{"compound": "SnGa3Te4", "space_group": "C2/m, monoclinic", "method": "r2SCAN+rVV10", "cell volume per atom [Å3/atom]": 32.2}
{"compound": "Ge2SiS6", "space_group": "Ibam", "method": "HSE06", "cell volume per atom [Å3/atom]": 24.4}
{"compound": "W4V8SnHf7O48", "space_group": "P1, triclinic", "method": "r2SCAN", "calculated band gap [eV]": 3.59}
{"compound": "Ge3Te4", "space_group": "R-3m, rhombohedral", "system": "(01-18) facet", "method": "r2SCAN+rVV10", "E_surf [J m-2]": 0.35}
{"compound": "Tc3Co", "space_group": "R-3m", "method": "r2SCAN", "density ρ [g/cm^3]": 11.12, "energy relative to competing phases [meV atom⁻¹]": 27, "crystal binding energy relative to isolated atoms [eV atom⁻¹]": 5.85, "total DOS at the Fermi energy [per eV per atom]": 0.91}
{"compound": "BaB2O4", "space_group": "R-3, rhombohedral", "system": "(10-17) facet", "method": "r2SCAN+rVV10", "E_surf [J m-2]": 0.56}
{"compound": "GdSBr", "space_group": "Pmmn, orthorhombic", "method": "r2SCAN+rVV10", "cell volume per atom [Å3/atom]": 29.7}
{"compound": "cubic Fe2CuO4", "method": "r2SCAN", "remark": "the magnetic order is undecided", "largest site-resolved magnetic moment [μB]": 3.83, "μ_0M_s [T]": 0.16, "energy gain of the FM state over the most stable alternative spin configuration [meV per magnetic atom]": -31, "experiment": "saturation magnetisation 0.17 T (spinel, 293 K)"}
{"compound": "Sn2NbVB4O6N4", "space_group": "P312", "system": "(0001) surface", "method": "r2SCAN", "E_surf [J m-2]": 0.02}
{"compound": "SnS2O8", "space_group": "P-3, trigonal", "method": "HSE06", "magnetization M [μB/atom]": 0.00}
{"compound": "As4S6", "space_group": "Fd-3m, cubic", "system": "phosphorus replacing sulfur (PS)", "method": "the study of a defect (r2SCAN+rVV10, against HSE06's band edges)", "ΔH_f of the defect at E_F = E_VBM + E_g/2 in its most favorable growth limit [eV]": 2.35}
{"compound": "NbInBa2O6", "space_group": "Fm-3m, cubic", "method": "r2SCAN", "bulk elastic modulus [GPa]": 157}
{"compound": "HgAl2O4", "space_group": "Fd-3m", "method": "r2SCAN", "cell volume per atom [Å3/atom]": 10.8}
{"compound": "Sn2Ir3Y", "space_group": "R3m, rhombohedral", "method": "r2SCAN", "cell volume per atom [Å3/atom]": 19.7}
{"compound": "Sn16Cd7MoMg8As32", "space_group": "P-4, tetragonal", "method": "r2SCAN+rVV10", "density ρ [g/cm^3]": 5.06, "energy relative to competing phases [meV atom⁻¹]": 39, "crystal binding energy relative to isolated atoms [eV atom⁻¹]": 3.12}
{"compound": "K4Te2S", "space_group": "P42/mcm, tetragonal", "method": "HSE06", "calculated band gap [eV]": 1.86}